We ran PBE on Al substituting for In (next to 8 In, 2 Sr and 2 Zr) in SrZrIn6 (P4/mmm) (8.33% Al) and found that its DOS within ~0.4 eV of EF is 0.509 states/eV per atom. We ran PBEsol on the ordered Ga0.2Al0.8Sb (100) surface (Imm2, No. 44) (4.4 Å slab) and found that its surface energy σ is 0.5 J/m2. When gallium-site iron (site 1 of 3) in ordered Ga0.6Al0.4As (Cm, No. 8) (site fraction 1/9) is calculated with r2SCAN, the computed energy of the lowest unoccupied state relative to the highest occupied state is 0.155 eV. When Mg2Ir5NiB2 (P4/mbm, No. 127) is calculated with r2SCAN+rVV10, the computed band gap is 0.0 eV. When a two-dimensional structure of PtSeTe (P3m1, No. 156) (2 layers thick) is calculated with optB88-vdW (remark: doubtful), the electron work function is 5.3 eV. We ran PBEsol on Co3PdAg5Sn3 (P3m1, No. 156) and found that its DOS within ~0.4 eV of EF is 0.740 states/eV per atom, its spin polarization near the Fermi level is -50.94 % and its maximum atom-resolved spin moment is 1.667 μB. We ran HSEsol on the In2AlAs3 (100) surface (I-4m2, No. 119) (6.3 Å slab) and found that its computed band gap is 0.9 eV. We ran PBEsol on the HgSe (10-10) surface (P3221, No. 154) (12.4 Å slab) (remark: doubtful: it includes the strain energy of another functional's geometry) and found that its surface energy σ is 0.3 J/m2.